Simulation summary

compound	symmetry	system	functional	remark	result
crystalline Y₂O₃	Ia-3	etch reaction 1/2 Y2O3(s) + 3 HCl(g) + 2 pyridine(g) → YCl3(py)2(g) + 1.5 H2O(g) (py = pyridine)	ωB97M-V//r²SCAN+rVV10	only r2SCAN+rVV10 has a lab check's verdict	overall reaction energy, normalized per atom removed -1.60 eV
W/o-ZrO₂/W stack in short circuit ((001)-oriented Pca2_1 film, (110)-oriented metal)	-	8 cation planes thick, bcc W strained to fit the film, abrupt single-domain model, polarization counted from cubic fluorite, with 1/2 O added and 1/2 H added for each outermost cation at its top interface, polarized away from the top interface, at the interface that the polarization points away from	r²SCAN+rVV10	not checked against measurements	N_contacts/A for Zr(film)–W(electrode) 25.0 per nm²; min. contact length (film Zr to electrode W) 3.17 angstrom; mean interfacial bond length between film Zr and electrode W 3.63 angstrom